DFT results

formula  space group  system  theory  result
Bi2 C1 Ca6  Fm-3m  temperature: 300  Boltzmann equation in PBEsol  average phonon linewidth-to-frequency ratio at 300 K from the Boltzmann transport equation with PBEsol 2.39 %; fraction of lattice thermal conductivity due to wave-like tunneling at 300 K from the Boltzmann transport equation with PBEsol 6.82 %
Bi2 La5 O12  C2/m  -  r2SCAN meta-GGA  formation energy -2.79 eV atom⁻¹
Zr2TiN  Immm  -  r2SCAN meta-GGA  formation energy -1.04 eV atom⁻¹
Au1 Ge1 In1 Te4  I-4  temperature: 900, bands: hse06, carriers: electrons, doping: 19  strained cells' stresses (r2SCAN)  longitudinal modulus M passed to AMSET 54 GPa
TiRu2O6  P21/c  -  r2SCAN meta-GGA  energy of the FM state above the lowest magnetic order (collinear or noncollinear) 102 meV per magnetic atom
Mg2 N2 Zn1  P3m1  -  r2SCAN meta-GGA  mass per unit volume 4.16 g cm⁻³; energy relative to competing phases 87 meV atom⁻¹; cohesive energy E_c 3.48 eV atom⁻¹
Ir2InSb  P-6m2  (11-20) surface  r2SCAN meta-GGA  WF 4.76 eV
In3 Li3 Ni4 Pb1 Zr4  R3m  temperature: 300, bands: hse06, carriers: electrons, doping: 19  AMSET without the carriers' screening of phonons (r2SCAN's bands fitted to HSE06's, with spin-orbit coupling)  n-type carrier mobility at 300 K computed with AMSET 119 cm² V⁻¹ s⁻¹; second-best-axis μ_n at 300 K computed with AMSET 137 cm² V⁻¹ s⁻¹; POP share of the total electron scattering rate at 300 K (pure crystal) 96 %; polar optical phonon scattering rate of electrons in the pure crystal at 300 K 18.4 per ps; μ_n from AMSET at 300 K and 10¹⁹ electrons/cm³ 80 cm² V⁻¹ s⁻¹; electrical conductivity at an electron concentration of 10¹⁹ cm⁻³ and 300 K (AMSET) 128 S/cm